[RPBE] anatase-type zirconium(IV) oxide: calculated VBM–CBM gap = 3.89 eV [experiment: ZrO2 (phase not stated): band gap 5.8 eV]
[PBE+D3] cubic AlP (aluminum monophosphide) (space group F-43m, cubic), at the lattice parameters of AlAs: calculated VBM–CBM gap = 1.88 eV [experiment: unstrained AlP (zincblende, F-43m): band gap 2.45 eV (298 K, indirect)]
[HSE03] monoclinic ScYSi2O7 (space group C2, monoclinic), +1.2% biaxial strain parallel to (001): calculated VBM–CBM gap = 6.29 eV
[TPSS] rhombohedral VZrN2 (space group R-3m, rhombohedral): calculated VBM–CBM gap = 0.00 eV
[GLLB-SC] monoclinic AlGa2BAs4 (space group Pm, monoclinic), under 6 GPa pressure: calculated VBM–CBM gap = 0.98 eV
[HSE03] SrCaAsI (space group Pmm2), +1% biaxial strain in the (001) plane, other dimensions held: calculated VBM–CBM gap = 1.11 eV
[rVV10] hexagonal MoAsBr (space group P-6m2, hexagonal): calculated VBM–CBM gap = 0.00 eV
[PBE] CoNiPbS4 (space group Cm): calculated VBM–CBM gap = 0.00 eV